DFT results

[PBEsol] orthorhombic Mo3 Nb2 Ta1 (Cmmm), Mo-site Hf (Hf_Mo) (next to 4 Mo and 4 Nb), 1-in-12 replacement: near-Fermi-level density of states (DOS, window half-width ≈ 0.4 eV) = 0.840 states/eV per atom
[HSE06] monoclinic Al4 Au8 Ca1 (C2/m), neutral Al vacancy (V_Al), 26-site supercell: near-Fermi-level density of states (DOS, window half-width ≈ 0.4 eV) = 0.295 states/eV per atom
[HSE06] cubic Mg2 O4 V1 (Fd-3m), Mg-site Ti (Ti_Mg), 1-in-8 replacement: near-Fermi-level density of states (DOS, window half-width ≈ 0.4 eV) = 0.000 states/eV per atom, net spin magnetisation per cell = 6 Bohr magnetons, largest local magnetic moment (spin contribution) = 1.573 Bohr magnetons
[HSE06] tetragonal Hf1 Pd5 Zn1 (P4/mmm), neutral Pd interstitial (Pd_i), 28-site supercell: near-Fermi-level density of states (DOS, window half-width ≈ 0.4 eV) = 0.314 states/eV per atom